gaseous Pd(CO)3, name: tricarbonylpalladium
functional: ωB97M-V//ωB97X-D3(BJ)
Pd 4d share of the orbital emptied by vertical ionization: 62 %
C 2s share of the orbital emptied by vertical ionization: 14 %
C 2p share of the orbital emptied by vertical ionization: 12 %
O 2p share of the orbital emptied by vertical ionization: 8 %
root-mean-square radius of the orbital emptied by vertical ionization: 1.5 Å

gaseous Pd(O2CH)2, name: bis(formato)palladium
functional: ωB97M-V//ωB97X-D3(BJ)
Pd 4d share of the orbital emptied by vertical ionization: 74 %
O 2p share of the orbital emptied by vertical ionization: 17 %
root-mean-square radius of the orbital emptied by vertical ionization: 1.3 Å